Formula	Space group	Case	Theory	Remark	Top optical phonon [cm-1]
intermetallic MgHfIrTl	No. 216	on the lattice of MgHfIrAl	PBEsol+D3(BJ)-ATM	without LO-TO splitting	327
RbGaH<sub>4</sub> (rubidium gallium hydride)	No. 216	on the lattice of CsGaH4	GAM	without LO-TO splitting	1731
MgHfNiZn	F-43m	-	DFT (r2SCAN)	without LO-TO splitting	286
Sr<sub>2</sub>InTaO<sub>6</sub> (strontium indium tantalum oxide)	No. 225	on the lattice of Sr2FeTaO6	PET-OMat-S (machine-learned potential)	without LO-TO splitting	988
YLu<sub>3</sub>Zr<sub>2</sub>P<sub>6</sub> (yttrium lutetium zirconium phosphide)	No. 38	+0.75% biaxial strain in the (010) plane	PET-OMAD-S (machine-learned potential)	without LO-TO splitting	341
Ba<sub>2</sub>CaB<sub>2</sub>O<sub>6</sub>	No. 166	-	PET-OMAD-S (machine-learned potential)	without LO-TO splitting	1200
AgRhS<sub>2</sub> (silver rhodium sulfide)	No. 166	-	DFT (PBEsol)	without LO-TO splitting	404
intermetallic K<sub>2</sub>NaBi	No. 194	-3% biaxial strain in the (0001) plane, other dimensions held	MACE-MPA-0 (machine-learned potential)	without LO-TO splitting	154
intermetallic AgAuSn<sub>8</sub>	No. 21	-2% biaxial strain in the (100) plane	DFT (PBEsol)	without LO-TO splitting	156
Ta<sub>5</sub>NbC<sub>2</sub>N<sub>4</sub>	No. 38	-	DFT (PBEsol)	without LO-TO splitting	799
SrMg<sub>5</sub>Te<sub>6</sub> (strontium magnesium telluride)	No. 12	-	DFT (PBEsol)	without LO-TO splitting	268
intermetallic YPtAg	No. 63	-	PET-OMat-S (machine-learned potential)	without LO-TO splitting	167
Cs<sub>3</sub>SO<sub>4</sub>H	No. 215	-	DFT (r2SCAN)	without LO-TO splitting	1076
Sr<sub>2</sub>SCl<sub>2</sub>	No. 164	on the lattice of Ca2SCl2	optB88-vdW	without LO-TO splitting	279
Hf<sub>3</sub>ZrS<sub>5</sub>Te<sub>3</sub>	No. 156	-	r2SCAN+D3(BJ)	without LO-TO splitting	313
HgBr<sub>3</sub> (mercury bromide)	No. 5	-	WC	doubtful: it relaxed to a cell whose proportions differ from the given one's by over 8%; without LO-TO splitting	196